Simulation summary

1. AgTeO3 [P21/m]: r2SCAN meta-GGA (remark: without LO-TO splitting) maximum zone-center phonon frequency (no LO-TO splitting) 760 1/cm
2. Er3Cu4Si4 [Immm]: r2SCAN meta-GGA (remark: without LO-TO splitting) maximum zone-center phonon frequency (no LO-TO splitting) 407 1/cm